DFT results

Task: estimate the PET-MAD corrected by r2SCAN, by classical dynamics result for Ru2CaC2 [Fddd] (temperature: 1600).
Answer: mean linear thermal expansion from 300 K to 1600 K in dynamics under a potential corrected by DFT 8.7 10⁻⁶/K

Task: estimate the HSE06 result for V3PaO6 [R3].
Answer: theoretical least direct gap 1.23 eV and theoretical band gap with spin-orbit coupling 1.21 eV

Task: estimate the r2SCAN result for Ag2GeO3 [P212121].
Answer: density 6.50 g/cm³, energy above competing phases 15 meV/atom and cohesive energy 4.00 eV/atom

Task: estimate the r2SCAN result for Ta7SrO9 [P4/mmm].
Answer: density 11.60 g/cm³, energy above competing phases 34 meV/atom, cohesive energy 7.37 eV/atom and states at Fermi level 0.18 per eV per atom

Task: estimate the r2SCAN result for GeSiTe3 [P-31m].
Answer: energy of formation -0.06 eV per atom

Q: What does r2SCAN give for RuSi2 [Cmce]?
A: The energy of formation is -0.57 eV per atom.
Experiment gives RuSi2 (phase not stated) a formation enthalpy of -16 kcal/mol, or -0.231 eV/atom (298 K).

Q: What does r2SCAN give for AlNaH4 [I41/a]?
A: The density is 1.32 g/cm³, the energy above competing phases is -14 meV/atom and the cohesive energy is 2.54 eV/atom.
As measured, it has a density of 1.28 g/cm³ (tetragonal).

Q: What does r2SCAN+rVV10 give for Cd2SiS4 [I-4]?
A: The density is 3.99 g/cm³, the energy above competing phases is 19 meV/atom and the cohesive energy is 3.60 eV/atom.

Q: What does phonons at Γ and the response to a field (r2SCAN) give for La2PbS4 [I-42d]?
A: The static permittivity, as AMSET was given it is 53.5 and the polar phonon's effective energy is 27 meV.

Q: What does r2SCAN+rVV10 give for SrCs2P2O7 [C2/c]?
A: The net moment is 0.00 μB per atom.

Q: What does HSE06 give for ScBi3S6 [P21/m]?
A: The theoretical least direct gap is 2.06 eV, the density is 5.68 g/cm³ and the energy above competing phases is 50 meV/atom.

Q: What does r2SCAN give for GaK3O3 [C2/m]?
A: The bulk modulus is 44 GPa.

Q: What does G₀W₀@r2SCAN (with r2SCAN's spin-orbit coupling added) give for 2H-GaAs?
A: The theoretical least direct gap by G0W0 with spin-orbit coupling is 1.44 eV and the theoretical excess of the least direct gap over the band gap by G0W0 with spin-orbit coupling is 0.00 eV.

Q: What does r2SCAN+rVV10 give for a (311)-oriented As2S5 surface [Fdd2] (remark: may be polar)?
A: The surface energy is 0.12 J/m².

Q: What does Eliashberg theory (on r2SCAN's linear response, with PBEsol's spin-orbit correction) give for ThMgC [P4/nmm]?
A: The Sommerfeld coefficient γ in r2SCAN, with any correction for spin-orbit coupling is 2.28 mJ/(mol K²), the superconducting temperature by anisotropic Eliashberg theory in r2SCAN, with any correction for spin-orbit coupling is 0.0 K, the electron-phonon coupling λ is 0.25, the superconducting temperature by isotropic Eliashberg theory is 0.0 K, the product of λ and the phonons' mean square energy in r2SCAN, with any correction for spin-orbit coupling is 259 meV² and the logarithmic mean energy of the phonons that couple in r2SCAN, with any correction for spin-orbit coupling is 23.3 meV.

Task: estimate the HSE06 fit to orders result for Rb2Mn3Te4 [Ibam] (transition: Néel).
Answer: mean-field Néel temperature by the fit to orders in HSE06 567 K, Curie-Weiss temperature by the fit to orders in HSE06 -840 K, magnon bandwidth by the fit to orders in HSE06 66 meV and magnon speed by the fit to orders in HSE06 16.2 km/s